| Crystal | Symmetry | System | Functional | Calculated bandgap energy [eV] |
|---|---|---|---|---|
| Ba2SrWO6 | C2/m, no. 12 | (010) plane strained biaxially by +1.5% | HSE06 | 4.29 |